HSE06 with spin-orbit coupling where it matters, at 300 K run on PtAsP (space group P2_13) finished: density of states effective mass of holes calculated with the HSE06 hybrid functional = 0.87 m_0
HSE06 with spin-orbit coupling where it matters, at 300 K run on Cd2Si2AsP3 (space group C2) finished: density of states effective mass of holes calculated with the HSE06 hybrid functional = 0.40 m_0
HSE06 with spin-orbit coupling where it matters, at 300 K run on Cu2GaAlSeS3 (space group P1) finished: density of states effective mass of holes calculated with the HSE06 hybrid functional = 0.93 m_0
HSE06 with spin-orbit coupling where it matters, at 300 K run on HoAgTe2 (space group P-42_1m) (remark: without spin-orbit coupling) finished: density of states effective mass of holes calculated with the HSE06 hybrid functional = 0.39 m_0
HSE06 with spin-orbit coupling where it matters, at 300 K run on Ag2GeS3 (space group Cmc2_1) finished: density of states effective mass of holes calculated with the HSE06 hybrid functional = 1.62 m_0
HSE06 with spin-orbit coupling where it matters, at 300 K run on CdAl2Se4 (space group Fd-3m) finished: density of states effective mass of holes calculated with the HSE06 hybrid functional = 2.60 m_0
HSE06 with spin-orbit coupling where it matters, at 300 K run on o-Zr3N4 finished: density of states effective mass of holes calculated with the HSE06 hybrid functional = 0.82 m_0
HSE06 with spin-orbit coupling where it matters, at 300 K run on chalcopyrite MgSnP2 finished: density of states effective mass of holes calculated with the HSE06 hybrid functional = 0.68 m_0